Computed values

Calculations on Li6MoAs3 (space group C2/m) with DFT (r2SCAN) yield a crystal density of 3.56 g/cm3, a cohesive energy (E_coh) of 2.97 eV atom⁻¹ and a density of states at the Fermi level of 0.209 per eV per atom.

With DFT (r2SCAN), we obtain for YZrPt2 (space group #31) a magnetization M of 0.0 μB per atom.

Calculations on Li4Au3 (space group #220) with DFT-PBE yield a magnetization M of 0.0 μB per atom.

With DFT (r2SCAN), we obtain for Be3PN (space group I212121) a volume per atom of 10 Å^3/atom.

Calculations on BaTbCuS3 (space group Cmcm) with r²SCAN+rVV10 yield a bulk modulus B_0 of 62 GPa.

With r²SCAN+U, we obtain for CsCuVF6 (space group #15) a site magnetic moment (max.) of 1.48 μ_B and a net magnetization of 0.00 T.

Calculations on RbSnBr3 (space group #33) with r²SCAN+rVV10 yield a volume per atom of 36 Å^3/atom.

Calculations on CaPdAl2 (space group #63) (element: H) with DFT (r2SCAN) yield a mean binding energy of hydrogen atoms occupying interstitial voids of 0.26 eV atom⁻¹, a volumetric swelling on hydrogen uptake of 2.4 %, a number of H atoms inserted per formula unit of 1, a ΔE vs. competing phases (H-filled host) of 107 meV/atom and an absolute value of the volume change per inserted hydrogen atom of 1.9 Å^3.

With PET-MAD, anharmonic (SCPH), static frequency at 300 K (on a structure that the potential relaxed and DFT didn't), we obtain for PdBi2 (space group #58) (temperature: 300) a static-limit frequency of the softest q = 0 optical phonon at 300 K from SCPH with a machine-learned force field of 41 cm⁻¹.

With DFT-PBE, we obtain for Na2CrSe2 (space group #63) a crystal density of 3.50 g/cm3, a signed distance to the hull of all other phases (positive above) of 121 meV/atom and a cohesive energy (E_coh) of 3.04 eV atom⁻¹.

Calculations on Mg2Ni3O5 (space group R-3m) with DFT (r2SCAN) yield a site magnetic moment (max.) of 1.61 μ_B, a net magnetization of 0.26 T and a lowest energy among non-FM spin configurations, referenced to FM of -112 meV per magnetic atom.

Calculations on Rb2SrP4O12 (space group #82) with hybrid DFT (HSE06) yield a calculated energy band gap of 7.6 eV.

With hybrid DFT (HSE06), we obtain for K2(ClO2)(ClO4) (space group P21/m) a calculated E_g (direct) of 5.04 eV.

With DFT (r2SCAN), we obtain for Mn2Co4GaSb (space group #123) a site magnetic moment (max.) of 3.39 μ_B, a net magnetization of 1.20 T, an unsigned degree of spin polarisation at E_F of 54 % and a lowest energy among non-FM spin configurations, referenced to FM of 127 meV per magnetic atom.

Calculations on Hf4Os5P3 (space group Amm2) with DFT (r2SCAN) yield a formation energy from the elements of -0.5 eV atom⁻¹.

With r²SCAN+rVV10, we obtain for NaHgCl3 (space group #119) a volume per atom of 27 Å^3/atom.